{"formula": "hydroxylated m-ZrO2(-111) at a bridging OH coverage of 4.5 nm⁻²", "case": "surface Zr atom (bonded to 6 O, and to N of the adsorbate; 1.1 Å below the adsorbate-free surface's top heavy atom) beside intact adsorbed Hf(NMe2)4, coverage 0.75 per nm²", "xc": "r²SCAN ΔSCF on r²SCAN+rVV10 geometries", "remark": "its lab check passed, but had no case like this; its calibration, in a metal, may not carry over; a bond of the surface opens; less sure for a transition metal in a compound", "EB(Zr 3d5/2) (adsorbate-free surface E_vac = 0, calibrated to one experimental line) [eV]": 186.33}